Formula, System, Functional, Remark, Initial-state O 1s binding-energy shift (relative to its element's mean in the defect-free film) [eV], Initial-state O 1s binding-energy shift (relative to the same atom without the defect) [eV]
In-Zn-O in the amorphous phase (In:Zn at. ratio 2:1), "O atom (bonded to 2 In and 2 Zn; 3.03 Å from the defect) at interstitial H (charge -1; as H on metal; nearest metals Zn at 1.6 Å, Zn at 2.2 Å, Zn at 2.7 Å, In at 2.8 Å and Zn at 3.0 Å)", DFT (r2SCAN), "not checked against measurements; a learned potential made the glass; usually not the lowest form at this charge; includes a lasting rearrangement of the glass; without the cell's charged background, about 0.2 eV higher per unit of positive charge; with the core hole its sign may differ", -0.24, -0.11